Computed values

crystal & case & method & mean BEC of Al [e] & mean BEC of Hf [e] & mean BEC of Zr [e] & mean BEC of O [e] \\
\hline
Pca2₁ Hf$_{0.75}$Zr$_{0.25}$O$_2$ with 6.25% Al on cation sites, compensated by vacancies on 1.56% of O sites & σ = 0, single SQS configuration, Hf$_{23}$Zr$_7$Al$_2$O$_{63}$ & r²SCAN+rVV10 & 3.35 & 5.17 & 5.26 & -2.58 \\